DFT results

Compound; Case; Method; Remark; Result
InGaZnO4 (amorphous, quench rate = 3 K/ps); O atom (bonded to 1 In, 1 Ga and 1 Zn at 1.83 to 2.10 Å) (the higher in coupling of 2 such), defect-free quenched configuration #1; LAK on r2SCAN geometries; "such values missed their lab check; a learned potential made the glass"; C_Q (e²qQ/h) of ¹⁷O 4.57 MHz
In-Ga-Zn oxide (amorphous, 3:1:1 metal atomic ratio); "O atom (of a hydroxyl; neighbours Zn at 2.01 Å (which has 4 O), In at 2.13 Å (6 O), In at 2.63 Å (5 O); H at 0.973 Å; 0.97 Å from the defect) at interstitial H (charge -1; as a hydroxyl; nearest metals In at 2.5 Å, Zn at 2.7 Å, In at 2.7 Å, In at 2.8 Å and In at 3.1 Å)"; r²SCAN; "such values missed their lab check; a learned potential made the glass; it may ionize in a larger cell; metals trap two of the electrons, and in HSE06 such forms are almost never as stable as charge +1; includes a lasting rearrangement of the glass"; "C_Q (e²qQ/h) of ¹⁷O -6.60 MHz; electric field gradient asymmetry parameter 0.76"
a-In-Ga-O (cation ratio In:Ga = 1:1); O atom (bonded to 3 In and 1 Ga at 1.87 to 2.41 Å), defect-free quenched configuration #1; LAK on r2SCAN geometries; "such values missed their lab check; a learned potential made the glass"; C_Q (e²qQ/h) of ¹⁷O -1.99 MHz
In-Ga-Zn oxide (amorphous, 1:1:2 metal atomic ratio); "O atom (bonded to 2 In and 1 Ga; 3.93 Å from the defect) at an O vacancy (charge 0; the missing O was bonded to 1 In, 1 Ga and 1 Zn; nearest metals Ga at 1.4 Å, In at 1.8 Å, Zn at 2.4 Å, Zn at 3.2 Å and Zn at 3.3 Å)"; r²SCAN; "such values missed their lab check; a learned potential made the glass"; "C_Q (e²qQ/h) of ¹⁷O 5.57 MHz; electric field gradient asymmetry parameter 0.67"